Formula; Space group; Case; Theory; Result
Al₁₁O₁₅N; P1; N on the Al site, site 1a at 0.52 0.24 0.86; r2SCAN with HSE06 band edges; (2+/+) level relative to the valence band maximum 0.74 eV
Ag2BiSbSe4; Imma; Sn on Bi's site; HSE06; "(+/-) level relative to the valence band maximum 0.32 eV; (+/-) level's depth below the conduction band minimum 0.34 eV"
La₂ScAlO₆; P2₁/c; vacancy on the Sc sublattice; HSE06; (3+/2+) level relative to the valence band maximum 0.36 eV
AgMnO₄; P2₁/c; vacancy on the O sublattice, site 4e at 0.2 0.65 0.09; r2SCAN with HSE06 band edges; "(+/0) level relative to the valence band maximum 1.03 eV; (+/0) level's depth below the conduction band minimum 0.40 eV"